Simulation summary

When a surface O atom (bonded to 3 Hf, and to Si of the adsorbate; 1.0 Å below the adsorbate-free surface's top heavy atom) beside intact adsorbed SiH3Cl on hydroxylated monoclinic HfO2(-111), with 2.3 terminal OH and 2.3 bridging OH per nm² (coverage 0.76 per nm²) is calculated with r²SCAN+rVV10 (remark: partly dissociated, with a bond stretched by over 18%; at best metastable, as a reacted form is lower), the smallest bond length d(O–Hf) is 2.24 Å, the longest O–Hf bond is 2.49 Å and the surface–adsorbate O–Si bond length is 1.69 Å.